DFT results

Task: estimate the DFT-PBEsol result for La<sub>3</sub>Mg (111) (Pm-3m) (d<sub>slab</sub> = 11.6 Å).
Answer: work function 3.2 eV